Crystal	Symmetry	Theory	Calculated band gap [eV]
tetragonal Ni₂CrF₆	P4₂/mnm, #136	r²SCAN+U	1.28